Calculated properties

formula	symmetry	method	result
SnCs2I5Cl	I4mm	r2SCAN+rVV10	average QTAIM atomic volume of Cs 40.2 Å³; average QTAIM atomic volume of Sn 16.8 Å³; average QTAIM atomic volume of I 48.5 Å³; average QTAIM atomic volume of Cl 36.9 Å³
Sc5Ge3C	P63/mcm	DFT (r2SCAN)	average QTAIM atomic volume of Sc 11.3 Å³; average QTAIM atomic volume of Ge 30.0 Å³; average QTAIM atomic volume of C 16.2 Å³
K2AuCl4	P4/mmm	r2SCAN+rVV10	average QTAIM atomic volume of K 20.4 Å³; average QTAIM atomic volume of Au 24.2 Å³; average QTAIM atomic volume of Cl 31.3 Å³
KB21H18	C2	DFT (r2SCAN)	average QTAIM atomic volume of K 22.7 Å³; average QTAIM atomic volume of B 6.6 Å³; average QTAIM atomic volume of H 11.3 Å³
Rh2ZnSe4	Fd-3m	DFT (r2SCAN)	average QTAIM atomic volume of Zn 15.9 Å³; average QTAIM atomic volume of Rh 15.3 Å³; average QTAIM atomic volume of Se 24.1 Å³
In4Mg9	I4/m	DFT (r2SCAN)	average QTAIM atomic volume of Mg 11.4 Å³; average QTAIM atomic volume of In 47.4 Å³
PbCH5SBr3	Pm	DFT (r2SCAN)	average QTAIM atomic volume of Pb 25.3 Å³; average QTAIM atomic volume of C 11.8 Å³; average QTAIM atomic volume of H 6.4 Å³; average QTAIM atomic volume of S 22.2 Å³; average QTAIM atomic volume of Br 41.2 Å³
In4Tl3NaI8	R-3m	r2SCAN+rVV10	average QTAIM atomic volume of Na 11.1 Å³; average QTAIM atomic volume of Tl 33.2 Å³; average QTAIM atomic volume of In 32.4 Å³; average QTAIM atomic volume of I 51.0 Å³
Au2K8OSe	Cmmm	DFT (r2SCAN)	average QTAIM atomic volume of K 32.1 Å³; average QTAIM atomic volume of Au 69.3 Å³; average QTAIM atomic volume of O 22.5 Å³; average QTAIM atomic volume of Se 69.4 Å³
AlZn4Ag3La2	P-4m2	DFT (r2SCAN)	average QTAIM atomic volume of La 23.6 Å³; average QTAIM atomic volume of Ag 23.3 Å³; average QTAIM atomic volume of Zn 18.6 Å³; average QTAIM atomic volume of Al 16.1 Å³
C16H24Cl4N2Pd	C2	r2SCAN+rVV10	average QTAIM atomic volume of N 12.2 Å³; average QTAIM atomic volume of H 5.9 Å³; average QTAIM atomic volume of Pd 21.8 Å³; average QTAIM atomic volume of C 10.8 Å³; average QTAIM atomic volume of Cl 29.9 Å³
CoY2Ge3	Cm	DFT (r2SCAN)	average QTAIM atomic volume of Y 15.9 Å³; average QTAIM atomic volume of Co 16.1 Å³; average QTAIM atomic volume of Ge 22.3 Å³
KAg2ReBr8	P-1	r2SCAN+rVV10	average QTAIM atomic volume of K 22.9 Å³; average QTAIM atomic volume of Ag 20.4 Å³; average QTAIM atomic volume of Re 14.7 Å³; average QTAIM atomic volume of Br 33.0 Å³
BiCa	P4/mmm	r2SCAN+rVV10	average QTAIM atomic volume of Ca 15.6 Å³; average QTAIM atomic volume of Bi 44.8 Å³
KMnSe2O8	P-1	DFT (r2SCAN)	average QTAIM atomic volume of K 20.1 Å³; average QTAIM atomic volume of Mn 7.8 Å³; average QTAIM atomic volume of Se 8.5 Å³; average QTAIM atomic volume of O 16.0 Å³
InScTl2Br6	R-3	r2SCAN+rVV10	average QTAIM atomic volume of Tl 35.0 Å³; average QTAIM atomic volume of Sc 10.3 Å³; average QTAIM atomic volume of In 30.7 Å³; average QTAIM atomic volume of Br 37.5 Å³